At the rev-vdW-DF2 level, the band of the O-H stretch of weakly hydrogen-bonded OH bonded to Si (one mode per cell) at the reacting site before the step O-HfCl3* + H → O-HfCl2* + HCl (earlier: HfCl4 binds at O-H and loses Cl as HCl) on α-cristobalite SiO2(101) with 4.9 single silanols per nm² (1.6 nm² cell) (remark: not checked against measurements) shows a surface-normal component of the infrared intensity per cell of 73 km/mol.